a collision-limit estimate on CCSD(T)//PBE0-D3(BJ) predicts that the gas-phase reaction [LaBr3]2 → 2 LaBr3 (remark: not checked against measurements) has a common logarithm of an upper bound on the high-pressure-limit rate constant in s⁻¹ at 200 °C of -4.2, a common logarithm of an upper bound on the high-pressure-limit rate constant in s⁻¹ at 300 °C of -0.2 and a common logarithm of an upper bound on the high-pressure-limit rate constant in s⁻¹ at 400 °C of 2.7. a collision-limit estimate on ωB97M(2)//PBE0-D3(BJ) predicts that the gas-phase reaction AlH3(AsH3) → AlH3 + AsH3 (remark: not checked against measurements) has a common logarithm of an upper bound on the high-pressure-limit rate constant in s⁻¹ at 200 °C of 11.3, a common logarithm of an upper bound on the high-pressure-limit rate constant in s⁻¹ at 300 °C of 12.1 and a common logarithm of an upper bound on the high-pressure-limit rate constant in s⁻¹ at 400 °C of 12.6.